First-principles data

| crystal | symmetry | case | method | remark | result |
|---|---|---|---|---|---|
| wurtzite cadmium selenide | P6_3mc | Sb substitutional on Cd | DD-RSH-CAM | spin-orbit coupling matters here, and is left out | transition level ε(+2/+1) measured from the VBM 0.56 eV; transition level ε(+2/+1) measured down from the CBM 1.54 eV |
| dimolybdenum carbide | Pbcn | interstitial Ru atom | PBEsol on r2SCAN geometries | not checked against measurements; a lower, disordered structure isn't counted | E_sol(Ru) vs. bulk Ru 5.43 eV |
| unimolecular decomposition of CHCl2I(g) to CHClI(g) and Cl(g) | - | - | B2GP-PLYP-D3(BJ)//ωB97X-D3(BJ) | not checked against measurements | bond dissociation energy at 0 K 3.06 eV |
| amorphous HfO2 surface bearing 6.7 OH groups per nm² | - | H2 adsorbed on a full inhibitor layer of 3-hexyne (bound by hexyne + H* → C6H11*; 2.5 per nm²), in-plane cell area 1.19 nm², pressure of the gas 10 Pa | transition-state theory on r2SCAN+rVV10 | this method missed its lab check on layers' densities and losses; one patch of a glass that a learned potential made | log10 θ_eq of the intact molecule at 250 °C, neglecting reactions -8.3 |
| the reaction RuH(PF2)(PF3)2* → RuH(PF3)2* + PF2* on Ru(0001) | - | - | harmonic transition-state theory on RPBE//rev-vdW-DF2 | a bond is so stretched that an adsorbate may be little more than its pieces; a ligand is bound by another atom than usual; the saddle has no imaginary mode on a rigid slab; an earlier saddle may be higher | log10 of the reverse rate coefficient in s⁻¹ per surface site at 300 °C, for unit coverages of the reacting species 10.8 |
| bare RuAl(110) | - | I atom (bonded to Si; one of 2 alike) of intact adsorbed SiI4, coverage 1.00 per nm² | r2SCAN+rVV10 | at best metastable, as a reacted form is lower | bonded I–Si distance 2.53 Å; height z (z = 0 at the top heavy atom of the adsorbate-free surface) 4.2 Å |
| BePd3 | Cmcm | r2SCAN-relaxed structure, a < c < b | HSE06 + Boltzmann transport with a constant relaxation time | the same calculation in r2SCAN missed its lab check on Hall coefficients for a constant mean free path | ordinary R_H (B ∥ a, B → 0, 295 K) -1.78 ×10⁻¹⁰ m³/C; ordinary low-field Hall coefficient R_H for B ∥ b at 295 K (negative for electrons) -1.97 ×10⁻¹⁰ m³/C; initial slope dρ_H/dB of the ordinary Hall resistivity at 295 K for B ∥ c (negative if electron-like) -1.47 ×10⁻¹⁰ m³/C; orientation-averaged normal Hall coefficient at 295 K (low field, negative for n-type conduction) -1.74 ×10⁻¹⁰ m³/C |
| wurtzite AlN with Sc on 8.33% of the cation sites | - | (0001) film at -3% biaxial strain, one quasi-random Al44Sc4N48 cell | DFT-LDA | the same calculation in r2SCAN+rVV10 missed its lab check | electromechanical coupling coefficient k_t² 4.1 % |